Relaxed structures from a DFT study of interstitial F at the metastable form of the coincidence interface of C54 TiSi2(001) with N-terminated TiN(111)

They can include metastable forms and reference structures, such as a clean host or a free molecule. Learned potentials proposed many of the starting structures, and made any amorphous part.

A periodic cell (FN76Si80Ti97), relaxed in r2SCAN with the first 59 atoms held:
254
Lattice="11.873 4.1324 0 2.3153 12.3972 0 0.2345 0.0124 21.0248" pbc="T T T"
Ti 6.356 7.856 17.347
Ti 3.435 8.077 17.347
Ti 5.11 10.427 17.323
Ti 6.681 12.847 17.29
Ti 1.513 0.639 17.364
Ti 5.979 2.877 17.383
Ti 3.102 3.053 17.412
Ti 10.534 5.026 17.408
Ti 7.616 5.262 17.356
Ti 4.733 5.464 17.391
Ti 12.098 7.407 17.391
Ti 9.21 7.651 17.359
Ti 10.799 10.035 17.421
Ti 7.928 10.238 17.39
Ti 2.23 10.663 17.45
Ti 9.538 12.677 17.424
Ti 11.206 15.053 17.409
Ti 1.791 5.681 17.458
Ti 12.423 12.433 17.457
N 4.486 2.087 18.432
N 7.726 6.929 18.438
N 1.609 2.26 18.488
N 6.113 4.529 18.548
N 10.602 6.675 18.456
N 1.984 7.333 18.47
N 6.452 9.472 18.51
N 5.291 12.108 18.544
N 3.703 9.65 18.623
N 10.833 11.763 18.592
N 7.948 11.984 18.611
N 9.711 14.342 18.601
N 14.264 16.41 18.648
N 9.004 4.4 18.669
N 12.093 9.033 18.698
N 9.258 9.31 18.657
N 12.606 14.183 18.709
N 4.814 7.095 19.03
N 3.217 4.712 19.062
Si 6.618 12.36 19.894
Si 4.128 8.533 19.989
Ti 9.077 11.016 20.009
Ti 4.155 11.219 19.973
Si 8.97 5.514 20.142
Si 1.839 1.852 20.22
Ti 4.311 2.91 20.194
Si 4.253 5.746 20.193
Ti 6.744 7.011 20.166
Ti 11.431 7.12 20.215
Si 9.136 8.355 20.225
Si 6.536 9.832 20.239
Si 9.004 14.188 20.235
Ti 11.276 15.274 20.156
Si 6.627 4.293 20.251
Si 11.645 4.557 20.297
Si 11.561 9.672 20.328
Si 11.361 12.067 20.288
Si 13.204 13.62 20.29
Si 1.997 4.238 20.426
Ti 1.834 7.019 20.368
Ti 2.8 9.07 1.204
Ti 7.591 9.068 1.248
Si 7.561 11.802 1.215
Ti 5.252 13.248 1.183
Ti 9.947 13.2 1.243
Ti 9.991 4.95 1.295
Ti 5.235 4.995 1.295
Si 5.204 7.715 1.3
Si 9.979 10.436 1.347
Si 5.217 10.575 1.274
Si 2.775 11.781 1.288
Si 12.351 14.676 1.347
Si 5.276 2.233 1.371
Si 0.557 2.269 1.423
Si 7.569 3.545 1.363
Si 2.894 3.583 1.402
Si 2.927 6.346 1.365
Si 7.689 6.368 1.37
Si 9.954 7.652 1.405
Ti 12.405 9.09 1.46
Si 12.286 11.763 1.514
Si 2.908 2.174 3.445
Si 5.28 3.571 3.434
Si 5.283 6.381 3.449
Si 2.809 7.731 3.446
Ti 5.229 9.119 3.393
Si 2.876 10.488 3.433
Si 7.65 10.493 3.386
Si 5.163 11.85 3.376
Ti 7.594 13.198 3.421
Ti 0.498 0.807 3.462
Si 9.972 3.569 3.508
Ti 7.638 4.949 3.499
Ti 2.861 4.982 3.478
Si 10.045 6.338 3.506
Si 7.615 7.696 3.461
Si 12.328 7.669 3.539
Ti 10.01 9.083 3.504
Si 9.937 11.822 3.452
Ti 12.342 13.248 3.501
Si 10.018 14.599 3.457
Si 12.407 10.486 3.573
Si 4.052 4.117 5.45
Si 6.473 8.464 5.521
Si 4.015 9.799 5.522
Ti 6.419 11.209 5.516
Si 4.089 12.595 5.541
Si 4.092 1.484 5.584
Ti 1.719 2.909 5.616
Ti 6.47 2.901 5.591
Si 8.89 4.258 5.629
Si 6.428 5.646 5.598
Ti 4.066 7.089 5.573
Si 1.718 8.435 5.647
Si 8.767 9.811 5.567
Ti 11.154 11.17 5.638
Si 8.829 12.606 5.622
Si 1.69 5.607 5.677
Si 11.214 5.628 5.678
Ti 8.818 7.016 5.654
Si 11.207 8.448 5.683
Si 11.106 13.87 5.659
Ti 13.554 15.281 5.654
Si 4.454 5.418 7.331
Si 6.443 9.817 7.596
Ti 4.128 11.183 7.626
Si 1.795 1.523 7.657
Ti 4.075 2.945 7.712
Ti 6.407 7.072 7.68
Si 4.226 8.545 7.717
Si 8.562 8.485 7.685
Si 11.372 4.273 7.82
Si 8.87 5.519 7.818
Ti 1.772 6.991 7.766
Ti 11.183 7.075 7.824
Si 11.395 9.808 7.787
Ti 8.765 11.128 7.759
Si 11.135 12.545 7.797
Si 6.481 12.573 7.779
Si 8.736 13.915 7.818
Ti 11.16 15.272 7.807
Si 1.626 4.235 7.926
Si 6.59 4.231 7.916
Si 13.422 13.855 7.869
F 3.23 6.517 9.213
Si 8 6.898 9.542
Si 9.737 9.33 9.463
Si 3.282 9.814 9.509
Si 5.849 11.016 9.697
Ti 4.953 5.431 9.838
Si 5.642 8.106 9.828
Ti 3.731 12.836 9.874
Ti 10.397 5.044 10.028
Si 9.414 11.887 10.02
Ti 12.409 12.505 10.032
Ti 6.025 2.839 10.073
Si 3.206 3.079 10.091
Si 1.743 5.732 10.152
Si 12.069 7.406 10.169
Si 11.193 15.074 10.29
N 6.235 9.524 10.78
N 1.657 2.414 10.929
N 3.137 4.72 10.965
N 4.916 7.129 11.125
N 12.328 8.983 11.094
N 10.849 11.762 11.099
N 5.211 12.068 11.07
N 4.429 2.214 11.159
N 11.836 4.117 11.154
N 8.997 4.223 11.236
N 6.093 4.497 11.185
N 10.743 6.707 11.206
N 7.793 6.917 11.236
N 1.838 7.233 11.16
N 9.414 9.283 11.185
N 3.468 9.678 11.223
N 8.157 11.926 11.236
N 12.445 14.126 11.223
N 9.756 14.363 11.196
Ti 7.879 8.604 12.319
Ti 6.603 11.199 12.317
Ti 3.651 11.388 12.344
Ti 3.05 1.347 12.355
Ti 7.48 3.653 12.447
Ti 9.159 5.967 12.388
Ti 6.254 6.157 12.365
Ti 3.32 6.444 12.362
Ti 10.715 8.343 12.421
Ti 4.916 8.797 12.382
Ti 2.016 8.976 12.374
Ti 12.236 10.749 12.447
Ti 8.165 13.589 12.366
Ti 12.761 15.739 12.438
Ti 4.603 3.829 12.488
Ti 1.749 4.014 12.522
Ti 12.026 5.715 12.478
Ti 9.477 10.951 12.459
Ti 10.983 13.379 12.504
N 1.523 0.653 13.631
N 5.989 2.864 13.647
N 4.719 5.49 13.632
N 1.835 5.681 13.648
N 9.217 7.644 13.624
N 6.342 7.859 13.586
N 3.431 8.058 13.621
N 7.935 10.231 13.609
N 5.07 10.444 13.583
N 6.69 12.845 13.611
N 3.109 3.047 13.651
N 10.521 5.024 13.659
N 7.636 5.266 13.664
N 12.119 7.42 13.666
N 10.822 10.007 13.698
N 2.201 10.641 13.659
N 12.417 12.398 13.667
N 9.547 12.642 13.69
N 11.199 15.039 13.7
Ti 7.709 6.916 14.849
Ti 8.061 11.902 14.836
Ti 5.173 12.096 14.822
Ti 4.481 2.158 14.873
Ti 1.626 2.347 14.896
Ti 9.017 4.301 14.899
Ti 6.107 4.531 14.924
Ti 3.237 4.745 14.914
Ti 10.63 6.699 14.901
Ti 4.842 7.106 14.853
Ti 1.954 7.303 14.925
Ti 12.218 9.084 14.917
Ti 9.328 9.312 14.876
Ti 6.448 9.507 14.866
Ti 3.573 9.715 14.87
Ti 12.577 14.059 14.928
Ti 9.683 14.319 14.922
Ti 14.195 16.457 14.923
Ti 10.952 11.686 14.968
N 2.993 1.4 16.103
N 7.506 3.582 16.144
N 12.006 5.736 16.136
N 9.123 5.973 16.135
N 6.209 6.184 16.134
N 10.718 8.383 16.147
N 7.822 8.577 16.104
N 4.959 8.767 16.09
N 6.574 11.17 16.069
N 3.707 11.369 16.137
N 8.182 13.592 16.108
N 4.599 3.809 16.153
N 1.734 4.017 16.161
N 3.335 6.39 16.17
N 2.07 8.992 16.164
N 12.326 10.749 16.198
N 9.422 10.984 16.171
N 11.057 13.376 16.178
N 12.71 15.737 16.171

A periodic cell (FN76Si80Ti97), relaxed in r2SCAN with the first 59 atoms held:
254
Lattice="11.873 4.1324 0 2.3153 12.3972 0 0.2345 0.0124 21.0248" pbc="T T T"
Ti 6.356 7.856 17.347
Ti 3.435 8.077 17.347
Ti 5.11 10.427 17.323
Ti 6.681 12.847 17.29
Ti 1.513 0.639 17.364
Ti 5.979 2.877 17.383
Ti 3.102 3.053 17.412
Ti 10.534 5.026 17.408
Ti 7.616 5.262 17.356
Ti 4.733 5.464 17.391
Ti 12.098 7.407 17.391
Ti 9.21 7.651 17.359
Ti 10.799 10.035 17.421
Ti 7.928 10.238 17.39
Ti 2.23 10.663 17.45
Ti 9.538 12.677 17.424
Ti 11.206 15.053 17.409
Ti 1.791 5.681 17.458
Ti 12.423 12.433 17.457
N 4.486 2.087 18.432
N 7.726 6.929 18.438
N 1.609 2.26 18.488
N 6.113 4.529 18.548
N 10.602 6.675 18.456
N 1.984 7.333 18.47
N 6.452 9.472 18.51
N 5.291 12.108 18.544
N 3.703 9.65 18.623
N 10.833 11.763 18.592
N 7.948 11.984 18.611
N 9.711 14.342 18.601
N 14.264 16.41 18.648
N 9.004 4.4 18.669
N 12.093 9.033 18.698
N 9.258 9.31 18.657
N 12.606 14.183 18.709
N 4.814 7.095 19.03
N 3.217 4.712 19.062
Si 6.618 12.36 19.894
Si 4.128 8.533 19.989
Ti 9.077 11.016 20.009
Ti 4.155 11.219 19.973
Si 8.97 5.514 20.142
Si 1.839 1.852 20.22
Ti 4.311 2.91 20.194
Si 4.253 5.746 20.193
Ti 6.744 7.011 20.166
Ti 11.431 7.12 20.215
Si 9.136 8.355 20.225
Si 6.536 9.832 20.239
Si 9.004 14.188 20.235
Ti 11.276 15.274 20.156
Si 6.627 4.293 20.251
Si 11.645 4.557 20.297
Si 11.561 9.672 20.328
Si 11.361 12.067 20.288
Si 13.204 13.62 20.29
Si 1.997 4.238 20.426
Ti 1.834 7.019 20.368
Ti 2.789 9.047 1.203
Si 7.55 11.787 1.217
Ti 5.241 13.228 1.191
Ti 9.933 13.177 1.246
Ti 9.98 4.929 1.293
Ti 5.227 4.97 1.298
Si 5.195 7.691 1.302
Ti 7.581 9.048 1.252
Si 5.209 10.556 1.279
Si 2.766 11.764 1.286
Si 12.337 14.653 1.348
Si 0.549 2.249 1.426
Si 5.267 2.22 1.379
Si 7.556 3.523 1.363
Si 2.883 3.562 1.404
Si 2.913 6.317 1.372
Si 7.678 6.349 1.369
Si 9.946 7.631 1.405
Si 9.97 10.412 1.351
Ti 12.394 9.067 1.461
Si 12.276 11.74 1.512
Si 2.8 7.706 3.445
Ti 5.219 9.091 3.394
Si 2.866 10.464 3.421
Si 7.62 10.473 3.394
Si 5.16 11.822 3.391
Ti 7.582 13.176 3.427
Ti 0.491 0.776 3.463
Si 2.901 2.154 3.455
Si 5.238 3.537 3.45
Si 9.965 3.543 3.496
Ti 2.862 4.948 3.495
Ti 7.628 4.925 3.492
Si 10.037 6.313 3.503
Si 5.286 6.355 3.453
Si 12.322 7.641 3.541
Si 7.605 7.667 3.466
Ti 9.999 9.055 3.506
Si 9.92 11.794 3.455
Ti 12.325 13.218 3.503
Si 9.998 14.575 3.457
Si 12.394 10.458 3.572
Si 6.438 8.389 5.537
Si 3.96 9.713 5.511
Si 8.744 9.803 5.541
Si 4.066 1.458 5.582
Ti 1.708 2.87 5.619
Ti 6.441 2.861 5.59
Si 4.107 4.216 5.554
Si 8.857 4.197 5.606
Si 6.378 5.569 5.631
Ti 4.035 7.003 5.564
Ti 6.383 11.143 5.552
Ti 11.129 11.131 5.638
Si 4.063 12.531 5.551
Si 8.798 12.565 5.634
Ti 13.533 15.234 5.643
Si 1.646 5.564 5.66
Si 11.196 5.582 5.671
Ti 8.808 6.974 5.651
Si 1.705 8.386 5.657
Si 11.19 8.398 5.693
Si 11.078 13.826 5.654
Si 1.761 1.475 7.639
Si 4.016 5.492 7.557
Si 8.539 8.509 7.611
Ti 4.118 11.071 7.646
Ti 4.067 2.877 7.718
Ti 6.44 7.012 7.718
Si 4.275 8.44 7.682
Si 6.414 9.725 7.654
Si 11.34 4.212 7.806
Si 8.772 5.411 7.755
Ti 1.725 6.929 7.773
Ti 11.16 7.007 7.829
Si 11.376 9.744 7.786
Ti 8.725 11.084 7.772
Si 6.449 12.543 7.793
Si 11.107 12.49 7.804
Si 13.349 13.83 7.842
Si 8.72 13.88 7.825
Ti 11.11 15.23 7.801
Si 1.68 4.198 7.926
Si 6.455 4.263 7.857
F 3.352 7.806 9.052
Si 8.429 6.938 9.465
Si 9.709 9.314 9.466
Si 3.119 10.132 9.6
Si 5.883 10.96 9.724
Ti 4.942 5.455 9.907
Ti 3.771 12.838 9.867
Ti 10.39 5.047 10.007
Si 9.409 11.886 10.015
Ti 12.407 12.527 10.037
Ti 6.016 2.834 10.06
Si 3.185 3.094 10.076
Si 1.707 5.743 10.128
Si 6.213 7.872 10.138
Si 12.082 7.403 10.158
Si 11.174 15.083 10.287
N 1.661 2.423 10.936
N 3.152 4.76 10.909
N 6.324 9.518 10.867
N 11.837 4.112 11.14
N 7.679 7.059 11.079
N 12.328 8.986 11.07
N 10.851 11.775 11.09
N 5.238 12.052 11.073
N 4.423 2.227 11.155
N 8.989 4.236 11.225
N 6.102 4.501 11.173
N 10.752 6.721 11.21
N 4.94 7.114 11.152
N 1.847 7.242 11.152
N 9.417 9.299 11.198
N 3.477 9.694 11.206
N 8.164 11.938 11.242
N 12.441 14.145 11.221
N 9.75 14.372 11.2
Ti 3.055 1.351 12.349
Ti 9.138 5.989 12.348
Ti 3.331 6.457 12.341
Ti 6.615 11.209 12.336
Ti 3.661 11.407 12.348
Ti 7.473 3.663 12.441
Ti 6.258 6.141 12.41
Ti 10.721 8.349 12.415
Ti 7.89 8.647 12.365
Ti 4.895 8.795 12.362
Ti 2.012 8.984 12.377
Ti 12.242 10.758 12.443
Ti 8.168 13.604 12.365
Ti 12.763 15.755 12.43
Ti 4.609 3.834 12.481
Ti 1.758 4.029 12.515
Ti 12.026 5.715 12.459
Ti 9.489 10.966 12.461
Ti 10.989 13.386 12.502
N 1.523 0.664 13.631
N 3.11 3.054 13.648
N 10.505 5.046 13.638
N 4.718 5.493 13.637
N 1.842 5.69 13.642
N 9.22 7.649 13.619
N 6.341 7.871 13.588
N 3.429 8.066 13.618
N 7.944 10.251 13.629
N 5.07 10.448 13.583
N 6.693 12.856 13.615
N 5.991 2.87 13.652
N 7.645 5.273 13.667
N 12.128 7.429 13.655
N 10.831 10.015 13.697
N 2.197 10.653 13.655
N 12.419 12.408 13.668
N 9.55 12.653 13.693
N 11.198 15.048 13.697
Ti 8.065 11.909 14.842
Ti 5.171 12.107 14.829
Ti 4.48 2.163 14.868
Ti 1.624 2.352 14.893
Ti 9.01 4.314 14.886
Ti 6.11 4.534 14.928
Ti 3.237 4.75 14.915
Ti 10.628 6.711 14.889
Ti 7.712 6.921 14.854
Ti 4.843 7.116 14.854
Ti 1.958 7.309 14.916
Ti 12.221 9.091 14.921
Ti 9.338 9.318 14.879
Ti 6.448 9.511 14.869
Ti 3.57 9.725 14.867
Ti 12.578 14.066 14.933
Ti 9.686 14.323 14.925
Ti 14.194 16.465 14.92
Ti 10.957 11.694 14.969
N 2.993 1.404 16.103
N 7.509 3.585 16.144
N 12.004 5.739 16.132
N 9.126 5.977 16.133
N 6.209 6.188 16.133
N 10.72 8.385 16.148
N 7.824 8.581 16.104
N 4.958 8.771 16.09
N 6.574 11.174 16.07
N 3.703 11.375 16.135
N 8.182 13.597 16.11
N 4.599 3.813 16.153
N 1.736 4.019 16.159
N 3.335 6.393 16.169
N 2.071 8.995 16.163
N 12.329 10.752 16.198
N 9.425 10.988 16.172
N 11.058 13.38 16.179
N 12.709 15.743 16.166

A periodic cell (FN76Si80Ti97), relaxed in r2SCAN with the first 59 atoms held:
254
Lattice="11.873 4.1324 0 2.3153 12.3972 0 0.2345 0.0124 21.0248" pbc="T T T"
Ti 6.356 7.856 17.347
Ti 3.435 8.077 17.347
Ti 5.11 10.427 17.323
Ti 6.681 12.847 17.29
Ti 1.513 0.639 17.364
Ti 5.979 2.877 17.383
Ti 3.102 3.053 17.412
Ti 10.534 5.026 17.408
Ti 7.616 5.262 17.356
Ti 4.733 5.464 17.391
Ti 12.098 7.407 17.391
Ti 9.21 7.651 17.359
Ti 10.799 10.035 17.421
Ti 7.928 10.238 17.39
Ti 2.23 10.663 17.45
Ti 9.538 12.677 17.424
Ti 11.206 15.053 17.409
Ti 1.791 5.681 17.458
Ti 12.423 12.433 17.457
N 4.486 2.087 18.432
N 7.726 6.929 18.438
N 1.609 2.26 18.488
N 6.113 4.529 18.548
N 10.602 6.675 18.456
N 1.984 7.333 18.47
N 6.452 9.472 18.51
N 5.291 12.108 18.544
N 3.703 9.65 18.623
N 10.833 11.763 18.592
N 7.948 11.984 18.611
N 9.711 14.342 18.601
N 14.264 16.41 18.648
N 9.004 4.4 18.669
N 12.093 9.033 18.698
N 9.258 9.31 18.657
N 12.606 14.183 18.709
N 4.814 7.095 19.03
N 3.217 4.712 19.062
Si 6.618 12.36 19.894
Si 4.128 8.533 19.989
Ti 9.077 11.016 20.009
Ti 4.155 11.219 19.973
Si 8.97 5.514 20.142
Si 1.839 1.852 20.22
Ti 4.311 2.91 20.194
Si 4.253 5.746 20.193
Ti 6.744 7.011 20.166
Ti 11.431 7.12 20.215
Si 9.136 8.355 20.225
Si 6.536 9.832 20.239
Si 9.004 14.188 20.235
Ti 11.276 15.274 20.156
Si 6.627 4.293 20.251
Si 11.645 4.557 20.297
Si 11.561 9.672 20.328
Si 11.361 12.067 20.288
Si 13.204 13.62 20.29
Si 1.997 4.238 20.426
Ti 1.834 7.019 20.368
Ti 2.788 9.045 1.205
Ti 7.579 9.039 1.238
Si 7.55 11.785 1.203
Ti 5.24 13.231 1.181
Ti 9.932 13.179 1.244
Ti 9.978 4.926 1.292
Ti 5.224 4.968 1.297
Si 5.189 7.686 1.3
Si 9.966 10.403 1.333
Si 5.199 10.551 1.268
Si 2.76 11.759 1.285
Si 0.548 2.247 1.425
Si 5.266 2.231 1.377
Si 7.555 3.526 1.361
Si 2.88 3.561 1.407
Si 2.91 6.312 1.374
Si 7.677 6.339 1.365
Si 9.942 7.623 1.4
Si 12.337 14.655 1.351
Ti 12.391 9.065 1.458
Si 12.278 11.739 1.509
Si 2.801 7.699 3.448
Ti 5.218 9.089 3.385
Si 2.86 10.454 3.438
Si 7.634 10.454 3.356
Si 5.135 11.827 3.359
Si 9.942 11.789 3.427
Ti 7.563 13.171 3.407
Ti 0.482 0.778 3.461
Si 2.901 2.152 3.462
Si 5.21 3.54 3.459
Si 9.947 3.545 3.506
Ti 2.857 4.946 3.504
Ti 7.618 4.923 3.495
Si 10.031 6.309 3.499
Si 5.279 6.357 3.451
Si 12.325 7.642 3.538
Si 7.603 7.661 3.452
Ti 9.999 9.051 3.49
Ti 12.323 13.216 3.5
Si 9.983 14.574 3.456
Si 12.397 10.454 3.565
Si 6.434 8.379 5.516
Si 3.981 9.705 5.529
Si 8.734 9.743 5.537
Ti 6.37 11.104 5.456
Si 4.063 12.53 5.54
Si 8.749 12.47 5.52
Si 4.08 1.448 5.614
Ti 1.707 2.874 5.616
Ti 6.435 2.864 5.587
Si 8.848 4.238 5.63
Si 4.095 4.251 5.59
Si 6.368 5.567 5.619
Ti 4.028 7.018 5.587
Ti 8.799 6.969 5.646
Si 1.704 8.389 5.646
Ti 11.125 11.126 5.621
Si 11.104 13.844 5.637
Ti 13.523 15.245 5.648
Si 1.641 5.568 5.665
Si 11.191 5.59 5.668
Si 11.176 8.386 5.672
Si 1.802 1.452 7.631
Si 3.941 5.563 7.643
Si 8.502 8.451 7.646
Si 6.372 9.723 7.564
Ti 4.03 11.081 7.632
Si 9.109 13.7 7.557
Ti 4.062 2.902 7.734
Ti 6.356 7.006 7.687
Ti 8.748 11.065 7.724
Si 6.33 12.271 7.688
Si 6.474 4.301 7.839
Si 11.343 4.251 7.82
Si 8.815 5.484 7.826
Ti 1.687 6.943 7.776
Ti 11.171 7.015 7.818
Si 4.12 8.366 7.804
Si 11.352 9.729 7.753
Si 11.218 12.44 7.808
Ti 11.142 15.243 7.796
Si 1.654 4.198 7.912
Si 13.405 13.846 7.851
F 7.77 14.004 8.812
Si 9.712 9.215 9.444
Si 8.007 6.905 9.542
Si 3.202 9.695 9.532
Si 5.73 10.96 9.696
Si 5.642 8.083 9.816
Ti 1.392 0.453 9.87
Ti 4.956 5.468 9.911
Ti 10.391 5.047 10.03
Si 9.432 11.728 10.028
Ti 12.453 12.518 10.041
Ti 6.067 2.955 10.137
Si 3.167 3.122 10.099
Si 1.763 5.779 10.11
Si 12.067 7.428 10.155
Si 11.199 15.082 10.287
N 6.21 9.517 10.747
N 1.649 2.431 10.934
N 3.151 4.769 10.925
N 5.203 12.069 11.046
N 4.893 7.138 11.123
N 12.346 9.008 11.061
N 10.868 11.751 11.101
N 4.428 2.274 11.159
N 11.834 4.128 11.159
N 9.001 4.232 11.243
N 6.127 4.548 11.225
N 10.744 6.719 11.201
N 7.788 6.93 11.238
N 1.882 7.256 11.178
N 9.407 9.29 11.177
N 3.472 9.689 11.242
N 8.171 11.93 11.22
N 12.448 14.14 11.227
N 9.759 14.392 11.206
Ti 3.054 1.359 12.342
Ti 7.882 8.608 12.327
Ti 6.604 11.212 12.305
Ti 3.649 11.396 12.347
Ti 8.169 13.601 12.339
Ti 9.164 5.981 12.386
Ti 6.258 6.174 12.403
Ti 3.314 6.458 12.369
Ti 10.717 8.357 12.416
Ti 4.914 8.802 12.38
Ti 2.014 8.99 12.394
Ti 12.245 10.756 12.428
Ti 12.766 15.751 12.443
Ti 7.495 3.664 12.475
Ti 4.612 3.843 12.503
Ti 1.749 4.034 12.515
Ti 12.029 5.732 12.475
Ti 9.483 10.956 12.473
Ti 10.984 13.378 12.492
N 1.53 0.665 13.623
N 3.111 3.057 13.646
N 4.72 5.502 13.646
N 9.221 7.656 13.624
N 6.343 7.876 13.598
N 3.434 8.066 13.631
N 7.935 10.24 13.608
N 5.073 10.454 13.579
N 6.694 12.853 13.598
N 5.992 2.868 13.655
N 10.523 5.036 13.66
N 7.644 5.28 13.679
N 1.838 5.688 13.652
N 12.125 7.433 13.659
N 10.831 10.015 13.696
N 2.202 10.651 13.664
N 12.416 12.404 13.67
N 9.546 12.649 13.685
N 11.203 15.042 13.704
Ti 8.06 11.908 14.832
Ti 5.175 12.105 14.819
Ti 4.482 2.16 14.868
Ti 1.628 2.353 14.893
Ti 9.021 4.308 14.905
Ti 6.111 4.536 14.937
Ti 3.24 4.749 14.918
Ti 10.634 6.707 14.898
Ti 7.713 6.926 14.854
Ti 4.844 7.114 14.862
Ti 1.954 7.307 14.928
Ti 12.219 9.09 14.915
Ti 9.33 9.32 14.88
Ti 6.45 9.517 14.865
Ti 3.575 9.724 14.871
Ti 12.578 14.067 14.932
Ti 9.685 14.32 14.922
Ti 14.2 16.465 14.92
Ti 10.954 11.69 14.966
N 2.994 1.404 16.101
N 7.51 3.582 16.146
N 12.007 5.74 16.135
N 9.126 5.978 16.136
N 6.211 6.189 16.137
N 10.719 8.387 16.146
N 7.823 8.583 16.105
N 4.96 8.773 16.092
N 6.574 11.175 16.068
N 3.708 11.374 16.138
N 8.182 13.595 16.108
N 4.599 3.81 16.154
N 1.734 4.02 16.16
N 3.335 6.392 16.172
N 2.072 8.995 16.165
N 12.326 10.752 16.199
N 9.422 10.989 16.17
N 11.059 13.377 16.178
N 12.713 15.741 16.171
